First-principles data

Ge$_3$C$_2$ (110) in #44 (t$_{film}$ = 11.4 Å) was studied in r²SCAN, where its average distance from each atom to its closest neighbor equals 2.023 Å, its geometric slab thickness excluding atomic radii equals 11.56 Å and its smallest interatomic separation equals 1.911 Å. Cr$_2$B (010) in #70 (t$_{film}$ = 5.5 Å) was studied in r²SCAN, where its average distance from each atom to its closest neighbor equals 2.102 Å, its geometric slab thickness excluding atomic radii equals 4.403 Å and its smallest interatomic separation equals 2.013 Å. Within r²SCAN, ordered Hf$_{0.8}$Ti$_{0.2}$Zn (110) in #123 (t$_{film}$ = 9.1 Å) is found to have an average distance from each atom to its closest neighbor of 2.786 Å, a geometric slab thickness excluding atomic radii of 6.956 Å and a smallest interatomic separation of 2.669 Å. Within GGA-PBEsol, a (001) film of ZrAgAl (about 11 Å thick (on the ordered crystal's own axes), with Cu for the outermost Ag) is found to have an average distance from each atom to its closest neighbor of 2.679 Å, a thickness excluding van der Waals radii of 8.925 Å and a nearest-neighbor distance between a substituted site and the rest of the film of 2.682 Å. Y$_4$PdCu$_2$Zn (11$\bar{2}$0) in #166 (t$_{film}$ = 12.2 Å) was studied in r²SCAN, where its average distance from each atom to its closest neighbor equals 2.891 Å, its geometric slab thickness excluding atomic radii equals 9.974 Å and its smallest interatomic separation equals 2.782 Å. Within r²SCAN, the (001) surface of MgCo4Sn6 in I-42m (4.7 Å film) is found to have an average distance from each atom to its closest neighbor of 2.594 Å, a geometric slab thickness excluding atomic radii of 4.112 Å and a smallest interatomic separation of 2.463 Å. TaV$_4$Ga$_3$ (010) in #71 (t$_{film}$ = 10.3 Å) was studied in r²SCAN, where its average distance from each atom to its closest neighbor equals 2.598 Å, its geometric slab thickness excluding atomic radii equals 8.300 Å and its smallest interatomic separation equals 2.497 Å. Within r²SCAN, Mg$_3$AuZn$_2$ (110) in #123 (t$_{film}$ = 9.3 Å) is found to have an average distance from each atom to its closest neighbor of 2.814 Å, a geometric slab thickness excluding atomic radii of 7.363 Å and a smallest interatomic separation of 2.801 Å. Within r²SCAN+rVV10, a sheet of CoTeBr in C2/m (2 layers) is found to have an average distance from each atom to its closest neighbor of 2.495 Å, a thickness excluding van der Waals radii of 8.835 Å and an average layer-to-layer distance of 6.049 Å. AgCu$_4$ (001) in #129 (t$_{film}$ = 17.1 Å) was studied in GGA-PBEsol, where its average distance from each atom to its closest neighbor equals 2.520 Å, its geometric slab thickness excluding atomic radii equals 14.88 Å and its smallest interatomic separation equals 2.477 Å. Within r²SCAN, La$_6$AgGa (100) in #139 (t$_{film}$ = 8.0 Å) is found to have an average distance from each atom to its closest neighbor of 3.237 Å, a geometric slab thickness excluding atomic radii of 5.497 Å and a smallest interatomic separation of 3.188 Å. Within HSE, RbTl$_2$F$_7$ (100) in #65 (t$_{film}$ = 3.4 Å) is found to have an average distance from each atom to its closest neighbor of 2.221 Å, a geometric slab thickness excluding atomic radii of 2.860 Å and a smallest interatomic separation of 2.059 Å. Within r²SCAN, Nb$_3$Ru$_4$Cu (100) in #139 (t$_{film}$ = 4.4 Å) is found to have an average distance from each atom to its closest neighbor of 2.500 Å, a geometric slab thickness excluding atomic radii of 2.285 Å and a smallest interatomic separation of 2.446 Å. Within r²SCAN, V$_5$W$_4$Cr (110) in #123 (t$_{film}$ = 8.5 Å) is found to have an average distance from each atom to its closest neighbor of 2.544 Å, a geometric slab thickness excluding atomic radii of 6.453 Å and a smallest interatomic separation of 2.395 Å. NbPdSi (10$\bar{1}$0) in #189 (t$_{film}$ = 3.7 Å) was studied in r²SCAN, where its average distance from each atom to its closest neighbor equals 2.523 Å, its geometric slab thickness excluding atomic radii equals 2.737 Å and its smallest interatomic separation equals 2.442 Å. Within GGA-PBEsol, the (010) surface of RuIrCo4 in Amm2 (3.9 Å film) is found to have an average distance from each atom to its closest neighbor of 2.370 Å, a geometric slab thickness excluding atomic radii of 2.593 Å and a smallest interatomic separation of 2.276 Å. TaNi$_2$Al (110) in #225 (t$_{film}$ = 8.4 Å) was studied in r²SCAN, where its average distance from each atom to its closest neighbor equals 2.469 Å, its geometric slab thickness excluding atomic radii equals 6.393 Å and its smallest interatomic separation equals 2.459 Å. Within r²SCAN, Ta$_2$Sn (100) in #139 (t$_{film}$ = 8.8 Å) is found to have an average distance from each atom to its closest neighbor of 2.798 Å, a geometric slab thickness excluding atomic radii of 7.388 Å and a smallest interatomic separation of 2.702 Å. Within r²SCAN, Sc$_5$Ru$_4$Rh (110) in #123 (t$_{film}$ = 6.7 Å) is found to have an average distance from each atom to its closest neighbor of 2.717 Å, a geometric slab thickness excluding atomic radii of 4.531 Å and a smallest interatomic separation of 2.681 Å. Within r²SCAN, Ta$_2$NbW$_5$ (100) in #139 (t$_{film}$ = 6.8 Å) is found to have an average distance from each atom to its closest neighbor of 2.731 Å, a geometric slab thickness excluding atomic radii of 4.546 Å and a smallest interatomic separation of 2.692 Å. SrCa$_2$Zn$_2$ (100) in #65 (t$_{film}$ = 8.8 Å) was studied in r²SCAN, where its average distance from each atom to its closest neighbor equals 2.907 Å, its geometric slab thickness excluding atomic radii equals 7.189 Å and its smallest interatomic separation equals 2.543 Å. Within GGA-PBEsol, a (0001)-oriented film of Ti$_2$VMo$_2$ (around 14 Å in thickness, indices relative to the ordered structure's axes, outermost Ti exchanged for Hf) is found to have an average distance from each atom to its closest neighbor of 2.609 Å, a thickness excluding van der Waals radii of 12.55 Å and a nearest-neighbor distance between a substituted site and the rest of the film of 2.713 Å. V$_3$Mo$_2$Rh (101) in #123 (t$_{film}$ = 8.6 Å) was studied in r²SCAN, where its average distance from each atom to its closest neighbor equals 2.504 Å, its geometric slab thickness excluding atomic radii equals 7.295 Å and its smallest interatomic separation equals 2.388 Å. AgBi$_2$S$_3$Cl (010) in #11 (t$_{film}$ = 4.0 Å) was studied in GGA-PBEsol, where its average distance from each atom to its closest neighbor equals 2.467 Å, its geometric slab thickness excluding atomic radii equals 2.989 Å and its smallest interatomic separation equals 2.372 Å.